DFT results

According to DFT-r2SCAN, Ti4Fe2As3 (Amm2) has a calculated band gap of 0.00 eV.

At the PET-OMAD-S (machine-learned potential) level, a zinc-for-gallium substitution (site 3 of 6) in Ga6P5Sb (P3m1) (1 out of 18) shows a ΔE_sub of 0.65 eV.

According to DFT (LDA), the (110) face of Au2Ni (I4/mmm) (film thickness 6.0 Å) (remark: doubtful: it includes the strain energy of another functional's geometry) has a surface energy γ of 2.10 J m⁻².

At the DFT-r2SCAN level, Au8Ag3 (C2/m) shows an atomic volume of 17.4 Å³ per atom.

According to GAM, Rb2GeCl3Br (Fmm2) has an atomic volume of 34.6 Å³ per atom.

According to DFT-HSE06, the (11-20) face of V2TiHfN4 (R3m) (film thickness 6.0 Å) has a WF of 3.22 eV.

According to MACE-MPA-0 (machine-learned potential), MoW3Ta3 (R3m) has an incompressibility of 306 GPa.

At the r2SCAN+rVV10 level, the (100) face of ZnNiPtTi (I-4m2) (film thickness 3.8 Å) (remark: doubtful) shows an electronic density of states near the Fermi level (within about 0.2 eV) of 0.417 states/eV per atom.

According to PET-OMat-S (machine-learned potential), the (110) face of Rh4MoZr5 (P4/mmm) (film thickness 9.3 Å) has a surface energy γ of 1.49 J m⁻².

According to DFT-PBEsol, a strontium-for-dysprosium substitution in Dy2Ba3O5Cl2 (Fmmm) (1 out of 4) has a length of lattice vector a of 6.232 Å, a length of lattice vector b of 6.230 Å, a c lattice constant of 24.77 Å, an average distance from the dopant site to its 5 nearest neighbors of 2.328 Å and a relative change in mean atomic volume of 1.503 %.

At the DFT-HSE06 level, the (11-20) face of BiCuS2 (R-3m) (film thickness 6.3 Å) shows an electron affinity of 4.27 eV.

At the DFT-r2SCAN level, the (100) face of CuIrBa (C2/m) (film thickness 10.6 Å) shows an electronic density of states near the Fermi level (within about 0.2 eV) of 0.524 states/eV per atom.

In experiments on undoped Zn2GeO4 (R-3), the band gap is 4.68 eV. According to EV93, a gallium-for-germanium substitution in zinc germanate (I41/amd) (1 out of 4) has a calculated largest eigenvalue gap in the neighborhood of the Fermi level of 1.830 eV and a calculated energy gap between occupied and unoccupied states of 0.000 eV.

At the vdW-DF-cx level, an oxygen-for-fluorine substitution in PbPdF6 (R-3) (1 out of 24) (remark: doubtful: it includes the strain energy of another functional's geometry) shows a ΔE_sub of 2.64 eV.

According to vdW-DF-cx, MgAs2 (Pna21) has an electron effective mass m* of 0.47 m_0.

At the HISS level, the (10-11) face of CoIr2Ti4 (R-3m) (film thickness 10.9 Å) (remark: doubtful: the run may have ended in a false, metastable or unconverged electronic or spin state) shows an electronic density of states near the Fermi level (within about 0.2 eV) of 0.343 states/eV per atom, a spin polarization ratio near the Fermi energy of 7.81 % and a largest single-site spin moment (m_max) of 1.869 μ_B.

According to DFT-HSE06, Zr2InAl (I-4m2) has an electronic density of states near the Fermi level (within about 0.2 eV) of 0.312 states/eV per atom and a mean Fermi velocity ⟨vF⟩ of 4.183 10⁵ m/s.

At the HSEsol level, the (010) face of Cd3O2S (Cc) (film thickness 5.7 Å) shows a calculated direct gap Eg,dir of 2.450 eV.

According to WC, neutral antisite strontium on the barium sublattice in Au4SrBa (P6/mmm) (supercell of 24 atoms) has an electronic density of states near the Fermi level (within about 0.4 eV) of 0.341 states/eV per atom.

At the DFT-PBEsol level, a bismuth-for-lead substitution (site 2 of 2) in SnTiPb2O6 (R3) (1 out of 8) (remark: doubtful: the moment doesn't fit the electron count, so bands are partly filled on this k-mesh) shows a net spin magnetisation per cell of 0.778 μ_B and a largest single-site spin moment (m_max) of 0.116 μ_B.

According to SevenNet-0 (machine-learned potential), the (11-20) face of LaCsTe2 (R3m) (film thickness 9.3 Å) has a surface energy γ of 0.34 J m⁻².

At the DFT-r2SCAN level, Ag2MgGeO4 (I-4) shows a calculated band gap of 0.82 eV.

At the HSE06+D3(BJ) level, a neutral missing hafnium atom (next to 2 S and 4 Se) in ZrHfS2Se2 (P2/m) (supercell of 24 atoms) shows a calculated largest eigenvalue gap in the neighborhood of the Fermi level of 1.196 eV and a calculated energy gap between occupied and unoccupied states of 1.196 eV.

At the HISS level, the (001) face of ScAsSe (Pnma) (film thickness 13.6 Å) shows a calculated band gap of 0.79 eV.

At the DFT-PBEsol level, GaAlMg5Ca (C2/c) shows a Ga–neighbour distance averaged over the 9 closest atoms of 2.917 Å and an Al–neighbour distance averaged over the 9 closest atoms of 2.937 Å.

According to TPSS, neutral antisite tin on the germanium sublattice (next to 3 Ge and 1 Sn) in Sn2Ge3 (I41) (supercell of 30 atoms) has an electronic density of states near the Fermi level (within about 0.4 eV) of 0.058 states/eV per atom.

According to DFT-HSE06, a neutral Nb interstitial in Ta7NbC4 (P3m1) (48-atom cell, from the pure elements) (remark: doubtful: it includes the strain energy of another functional's geometry) has a ΔEf of 8.25 eV.

According to MS-PBEl, the (001) face of IrLaGe (P213) (film thickness 9.7 Å) has a WF of 3.32 eV.

According to DFT-HSE06, neutral antisite gallium on the platinum sublattice (site 3 of 4) in GaPt9Hf2 (P4/mmm) (supercell of 24 atoms) has an electronic density of states near the Fermi level (within about 0.4 eV) of 0.238 states/eV per atom.

At the DFT-PBEsol level, the (110) surface of CoPt2 (I4/mmm) (5.7 Å film) shows a surface energy γ of 2.56 J m⁻².

At the SevenNet-0 (machine-learned potential) level, neutral antisite germanium on the nickel sublattice (12-fold site) in Ni3BaGe2 (P63/mmc) (36-atom simulation cell, with respect to the elemental phases) shows a ΔEf of -0.09 eV.

According to HLE17, Ga substituting for Mn in CaMnF6 (Fm-3m) (1 in 4) has a net spin magnetisation per cell of 8 μ_B and a largest single-site spin moment (m_max) of 2.874 μ_B.